Relaxed structures from a DFT study of Si2Cl6 adsorbed on Si-terminated C54-TiSi2(111) precovered with 8.8 Cl per nm²

They can include metastable forms and reference structures, such as a clean host or a free molecule. Learned potentials proposed many of the starting structures, and made any amorphous part.

A slab (Cl18Si50Ti24), relaxed in rev-vdW-DF2 with the first 30 atoms held:
92
Lattice="11.8869 0 0 -3.2621 11.4608 0 0 0 30" pbc="T T F"
Si 0.07 2.651 6
Si 6.014 2.651 6
Si 2.945 6.471 6
Si 8.889 6.471 6
Si -0.123 10.292 6
Si 5.82 10.292 6
Si 3.042 1.896 6.934
Si 8.986 1.896 6.934
Si -0.026 5.716 6.934
Si 5.917 5.716 6.934
Si 2.849 9.536 6.934
Si 8.792 9.536 6.934
Ti 5.072 0.384 7.256
Ti 11.016 0.384 7.256
Ti 2.004 4.204 7.256
Ti 7.947 4.204 7.256
Ti -1.065 8.024 7.256
Ti 4.879 8.024 7.256
Ti -0.968 3.448 8.19
Ti 4.975 3.448 8.19
Ti 1.907 7.269 8.19
Ti 7.85 7.269 8.19
Ti -1.162 11.089 8.19
Ti 4.782 11.089 8.19
Si 1.062 1.936 8.512
Si 7.005 1.936 8.512
Si 3.937 5.757 8.512
Si 9.88 5.757 8.512
Si 0.868 9.577 8.512
Si 6.812 9.577 8.512
Si 3.986 1.198 9.427
Si 0.965 5.022 9.443
Si 6.871 5.021 9.428
Si 3.808 8.857 9.426
Si 9.915 1.222 9.46
Si -2.124 8.855 9.451
Si 2.952 3.457 9.714
Si 8.849 3.495 9.706
Si -0.165 7.248 9.688
Si 5.78 7.259 9.682
Si 2.718 11.102 9.698
Si 8.64 11.108 9.707
Si -0.017 2.698 10.501
Si 5.899 2.645 10.587
Si 5.686 10.334 10.591
Si -0.226 10.364 10.647
Si 2.935 6.518 10.74
Si 8.876 6.522 10.761
Ti 2.007 1.221 11.038
Ti 1.757 8.804 10.997
Ti 7.717 8.847 11.038
Ti 4.904 4.943 11.092
Ti -1.023 4.968 11.143
Ti 7.958 1.162 11.245
Ti 4.913 0.324 11.93
Ti 1.963 4.188 11.935
Si 0.858 6.538 11.941
Si 6.794 6.543 11.94
Ti -1.154 8.053 11.912
Ti 4.78 8.053 11.895
Ti 10.895 0.347 11.979
Si 9.87 2.764 12.038
Ti 7.747 4.116 11.957
Si 3.663 10.266 12.06
Si 4.037 2.692 12.193
Si -2.195 10.311 12.159
Si 0.219 2.626 12.857
Si 6.293 2.28 13.148
Si 6.386 9.552 13.184
Si 0.558 9.399 13.268
Cl 9.037 0.315 13.6
Si 4.353 5.343 13.565
Si 10.255 5.392 13.6
Cl -2.748 11.286 14.102
Cl 0.521 11.449 14.085
Cl -2.046 7.478 14.186
Cl 4.142 7.462 14.18
Cl 8.245 4.72 14.304
Cl 2.267 4.953 14.264
Cl 1.187 8.549 15.088
Cl 6.558 1.668 15.169
Cl 6.873 9.141 15.176
Cl 5.205 4.711 15.367
Cl -0.662 4.812 15.374
Cl 1.87 2.215 16.444
Cl 10.476 1.47 16.634
Si 0.405 1.329 17.58
Cl -2.388 10.818 17.865
Cl -0.121 4.451 19.199
Si 0.263 2.481 19.609
Cl 2.033 2.317 20.623
Cl 10.629 1.7 20.735

A slab (Cl18Si50Ti24), relaxed in rev-vdW-DF2 with the first 30 atoms held:
92
Lattice="11.8869 0 0 -3.2621 11.4608 0 0 0 30" pbc="T T F"
Si 0.07 2.651 6
Si 6.014 2.651 6
Si 2.945 6.471 6
Si 8.889 6.471 6
Si -0.123 10.292 6
Si 5.82 10.292 6
Si 3.042 1.896 6.934
Si 8.986 1.896 6.934
Si -0.026 5.716 6.934
Si 5.917 5.716 6.934
Si 2.849 9.536 6.934
Si 8.792 9.536 6.934
Ti 5.072 0.384 7.256
Ti 11.016 0.384 7.256
Ti 2.004 4.204 7.256
Ti 7.947 4.204 7.256
Ti -1.065 8.024 7.256
Ti 4.879 8.024 7.256
Ti -0.968 3.448 8.19
Ti 4.975 3.448 8.19
Ti 1.907 7.269 8.19
Ti 7.85 7.269 8.19
Ti -1.162 11.089 8.19
Ti 4.782 11.089 8.19
Si 1.062 1.936 8.512
Si 7.005 1.936 8.512
Si 3.937 5.757 8.512
Si 9.88 5.757 8.512
Si 0.868 9.577 8.512
Si 6.812 9.577 8.512
Si 3.984 1.186 9.425
Si 9.918 1.209 9.43
Si 0.954 5.001 9.441
Si 6.878 5.011 9.426
Si -2.125 8.862 9.449
Si 3.812 8.863 9.424
Si 2.952 3.447 9.716
Si 8.856 3.476 9.71
Si -0.175 7.26 9.671
Si 5.77 7.273 9.667
Si 2.729 11.088 9.701
Si 8.648 11.11 9.731
Si -0.051 2.648 10.492
Si 5.864 2.663 10.568
Si 2.957 6.53 10.738
Si -0.216 10.361 10.672
Si 5.719 10.367 10.652
Si 8.911 6.525 10.779
Ti 2.001 1.216 11.045
Ti 1.783 8.806 11.002
Ti 7.728 8.835 11.04
Ti 7.891 1.185 11.054
Ti -1.041 4.913 11.131
Ti 4.891 4.945 11.073
Ti 4.946 0.336 11.913
Ti 7.745 4.118 11.941
Ti 1.947 4.167 11.924
Si 0.858 6.499 11.866
Si 6.789 6.525 11.872
Ti -1.107 8.048 11.926
Ti 4.804 8.07 11.909
Ti 10.901 0.338 12.027
Si 9.801 2.671 12.074
Si 3.73 10.316 12.107
Si 4.032 2.693 12.209
Si -2.189 10.276 12.187
Si 0.194 2.624 12.83
Si 6.348 2.26 13.101
Si 0.646 9.401 13.288
Si 6.491 9.482 13.257
Si 4.283 5.317 13.525
Si 10.218 5.251 13.584
Cl 9.341 0.065 13.99
Cl -2.611 11.297 14.109
Cl 0.621 11.441 14.095
Cl 2.133 5.136 14.191
Cl 4.265 7.429 14.203
Cl 8.105 4.954 14.254
Cl -1.687 7.352 14.252
Cl 6.706 1.683 15.111
Cl 1.362 8.589 15.096
Cl 7.22 8.736 15.076
Cl -0.859 4.364 15.329
Cl 5.033 4.545 15.314
Cl 2.15 2.21 16.059
Cl 4.584 0.039 18.044
Si 2.312 2.792 18.022
Cl 2.32 4.836 18.129
Cl 5.885 3.093 18.485
Si 4.292 1.878 18.898
Cl 0.697 2.058 19.044
Cl 4.108 1.679 20.927

A slab (Cl18Si50Ti24), relaxed in rev-vdW-DF2 with the first 30 atoms held:
92
Lattice="11.8869 0 0 -3.2621 11.4608 0 0 0 30" pbc="T T F"
Si 0.07 2.651 6
Si 6.014 2.651 6
Si 2.945 6.471 6
Si 8.889 6.471 6
Si -0.123 10.292 6
Si 5.82 10.292 6
Si 3.042 1.896 6.934
Si 8.986 1.896 6.934
Si -0.026 5.716 6.934
Si 5.917 5.716 6.934
Si 2.849 9.536 6.934
Si 8.792 9.536 6.934
Ti 5.072 0.384 7.256
Ti 11.016 0.384 7.256
Ti 2.004 4.204 7.256
Ti 7.947 4.204 7.256
Ti -1.065 8.024 7.256
Ti 4.879 8.024 7.256
Ti -0.968 3.448 8.19
Ti 4.975 3.448 8.19
Ti 1.907 7.269 8.19
Ti 7.85 7.269 8.19
Ti -1.162 11.089 8.19
Ti 4.782 11.089 8.19
Si 1.062 1.936 8.512
Si 7.005 1.936 8.512
Si 3.937 5.757 8.512
Si 9.88 5.757 8.512
Si 0.868 9.577 8.512
Si 6.812 9.577 8.512
Si 3.968 1.213 9.447
Si 9.935 1.212 9.432
Si 0.942 5.02 9.441
Si 6.885 5.008 9.427
Si -2.137 8.839 9.448
Si 3.801 8.87 9.446
Si 2.93 3.477 9.713
Si 8.882 3.467 9.728
Si -0.138 7.249 9.698
Si 5.768 7.284 9.691
Si 2.712 11.113 9.693
Si 8.626 11.094 9.7
Si -0.002 2.657 10.575
Si 5.904 2.695 10.562
Si -0.275 10.333 10.556
Si 5.695 10.319 10.56
Si 8.918 6.505 10.752
Si 2.936 6.581 10.767
Ti 7.702 8.757 11.008
Ti 1.755 8.853 11.027
Ti 7.935 1.196 11.087
Ti 4.881 5.001 11.056
Ti -0.99 4.92 11.183
Ti 2.054 1.199 11.268
Ti 4.83 0.39 11.853
Ti 1.904 4.149 11.945
Si 6.806 6.362 11.858
Ti -1.126 8.054 11.895
Ti 4.81 8.137 11.932
Ti 10.931 0.352 11.973
Ti 7.825 4.026 11.997
Si 0.878 6.547 12
Si -2.3 10.223 12.135
Si 3.521 10.375 12.144
Si 9.974 2.644 12.165
Si 4.121 2.822 12.162
Si 5.625 10.726 12.921
Si 6.338 2.204 13.13
Si 0.337 2.419 13.137
Si 0.43 9.601 13.192
Cl 6.894 7.918 13.448
Si 4.317 5.445 13.507
Cl 3.079 0.351 13.583
Si -1.487 5.44 13.668
Cl -1.995 7.541 14.149
Cl 3.732 7.516 14.113
Cl 8.643 10.689 14.116
Cl 8.443 4.585 14.345
Cl 2.409 4.675 14.313
Cl 6.563 1.504 15.118
Cl 0.557 2.145 15.223
Cl 5.41 5.011 15.237
Cl 1.044 9.309 15.17
Cl -0.502 5.216 15.497
Cl 5.393 9.911 16.159
Cl 7.8 7.117 17.194
Cl -1.986 9.722 17.265
Cl 10.24 0.823 17.897
Si 6.386 10.329 17.915
Si 8.24 8.892 18.122
Cl 5.093 9.998 19.466
Cl 8.61 8.555 20.107

A slab (Cl18Si50Ti24), relaxed in rev-vdW-DF2 with the first 30 atoms held:
92
Lattice="11.8869 0 0 -3.2621 11.4608 0 0 0 30" pbc="T T F"
Si 0.07 2.651 6
Si 6.014 2.651 6
Si 2.945 6.471 6
Si 8.889 6.471 6
Si -0.123 10.292 6
Si 5.82 10.292 6
Si 3.042 1.896 6.934
Si 8.986 1.896 6.934
Si -0.026 5.716 6.934
Si 5.917 5.716 6.934
Si 2.848 9.536 6.934
Si 8.792 9.536 6.934
Ti 5.072 0.384 7.256
Ti 11.016 0.384 7.256
Ti 2.004 4.204 7.256
Ti 7.947 4.204 7.256
Ti -1.065 8.024 7.256
Ti 4.878 8.024 7.256
Ti -0.968 3.448 8.19
Ti 4.975 3.448 8.19
Ti 1.907 7.269 8.19
Ti 7.85 7.269 8.19
Ti -1.162 11.089 8.19
Ti 4.782 11.089 8.19
Si 1.062 1.936 8.512
Si 7.005 1.936 8.512
Si 3.937 5.757 8.512
Si 9.88 5.757 8.512
Si 0.868 9.577 8.512
Si 6.812 9.577 8.512
Si 3.976 1.207 9.449
Si 6.886 5.03 9.421
Si 3.809 8.845 9.44
Si 9.889 1.217 9.45
Si 0.959 5.028 9.455
Si -2.128 8.833 9.47
Si 2.938 3.464 9.715
Si 8.869 3.516 9.725
Si -0.127 7.229 9.74
Si 5.783 7.25 9.688
Si 2.712 11.104 9.677
Si 8.634 11.11 9.73
Si 0.017 2.719 10.509
Si 5.944 2.695 10.556
Si 2.836 6.524 10.65
Si -0.26 10.313 10.57
Si 5.685 10.334 10.585
Si 8.843 6.508 10.773
Ti 4.883 5.002 10.989
Ti 1.748 8.823 11.029
Ti 7.689 8.823 11.039
Ti 2.05 1.164 11.164
Ti -1.006 4.989 11.185
Ti 7.967 1.174 11.254
Ti 4.924 0.34 11.883
Ti -1.145 8.034 11.915
Ti 4.693 7.99 11.896
Ti 10.89 0.323 12.048
Ti 7.768 4.138 11.985
Ti 2.02 4.209 11.991
Si 6.748 6.534 12.022
Si 3.669 10.294 12.028
Si 4.108 2.793 12.128
Si 9.921 2.781 12.066
Si 0.938 6.517 12.211
Si -2.253 10.263 12.163
Si 0.278 2.5 12.872
Si 6.275 2.316 13.129
Si 6.235 9.486 13.191
Si 0.421 9.555 13.209
Si 3.693 5.605 13.319
Cl 3.158 0.366 13.539
Cl 8.97 0.316 13.612
Si 10.257 5.552 13.633
Cl 3.552 7.633 14.094
Cl 9.575 7.597 14.106
Cl -3.005 11.029 14.193
Cl 1.596 3.225 14.446
Cl 8.325 4.635 14.374
Cl 4.618 4.848 15.05
Cl 6.32 1.683 15.153
Cl 6.527 9.027 15.211
Cl 0.878 9.309 15.237
Cl -0.551 5.362 15.412
Cl 10.671 1.846 16.49
Cl 1.846 0.616 17.186
Cl 2.094 4.546 17.795
Si 0.169 1.499 17.969
Si 0.786 3.519 18.99
Cl -0.887 4.652 19.315
Cl 11.217 0.254 19.359
Cl 1.699 3.097 20.773

A slab (Cl12Si48Ti24), relaxed in rev-vdW-DF2 with the first 30 atoms held:
84
Lattice="11.8869 0 0 -3.2621 11.4608 0 0 0 30" pbc="T T F"
Si 0.07 2.651 6
Si 6.014 2.651 6
Si 2.945 6.471 6
Si 8.889 6.471 6
Si -0.123 10.292 6
Si 5.82 10.292 6
Si 3.042 1.896 6.934
Si 8.986 1.896 6.934
Si -0.026 5.716 6.934
Si 5.917 5.716 6.934
Si 2.849 9.536 6.934
Si 8.792 9.536 6.934
Ti 5.072 0.384 7.256
Ti 11.016 0.384 7.256
Ti 2.004 4.204 7.256
Ti 7.947 4.204 7.256
Ti -1.065 8.024 7.256
Ti 4.879 8.024 7.256
Ti -0.968 3.448 8.19
Ti 4.975 3.448 8.19
Ti 1.907 7.269 8.19
Ti 7.85 7.269 8.19
Ti -1.162 11.089 8.19
Ti 4.782 11.089 8.19
Si 1.062 1.936 8.512
Si 7.005 1.936 8.512
Si 3.937 5.757 8.512
Si 9.88 5.757 8.512
Si 0.868 9.577 8.512
Si 6.812 9.577 8.512
Si 3.984 1.186 9.425
Si 9.918 1.208 9.431
Si 0.955 5.005 9.442
Si 6.877 5.012 9.426
Si -2.124 8.862 9.448
Si 3.812 8.861 9.424
Si 2.951 3.449 9.716
Si 8.857 3.476 9.708
Si -0.174 7.258 9.674
Si 5.771 7.273 9.669
Si 2.729 11.087 9.701
Si 8.647 11.108 9.731
Si -0.051 2.65 10.487
Si 5.87 2.664 10.565
Si 2.956 6.526 10.743
Si -0.218 10.361 10.669
Si 5.719 10.365 10.652
Si 8.909 6.525 10.779
Ti 1.999 1.216 11.043
Ti 1.781 8.806 11.005
Ti 7.73 8.837 11.043
Ti 7.891 1.183 11.052
Ti -1.04 4.912 11.127
Ti 4.892 4.942 11.078
Ti 4.946 0.333 11.913
Ti 7.748 4.117 11.939
Ti 1.951 4.165 11.933
Si 0.858 6.498 11.874
Si 6.788 6.525 11.879
Ti -1.109 8.049 11.925
Ti 4.802 8.068 11.908
Ti 10.901 0.334 12.03
Si 9.8 2.668 12.07
Si 3.731 10.315 12.106
Si 4.038 2.686 12.195
Si -2.184 10.283 12.199
Si 0.192 2.615 12.82
Si 6.351 2.256 13.1
Si 0.632 9.413 13.286
Si 6.487 9.476 13.258
Si 4.305 5.298 13.544
Si 10.229 5.248 13.577
Cl 9.342 0.059 13.99
Cl -2.611 11.313 14.127
Cl 0.61 11.455 14.096
Cl 8.119 4.948 14.249
Cl 2.181 5.013 14.242
Cl -1.688 7.349 14.249
Cl 4.228 7.417 14.193
Cl 6.714 1.679 15.107
Cl 1.346 8.589 15.085
Cl 7.208 8.724 15.077
Cl -0.849 4.36 15.32
Cl 5.092 4.563 15.333
